Calculated properties

SevenNet-0 (machine-learned potential) gives a Ga atom occupying a Bi lattice site (GaBi) in bismuth oxytelluride (Bi₂O₂Te) (I4/mmm, no. 139) (1 out of 10) a ΔE_sub of -0.32 eV.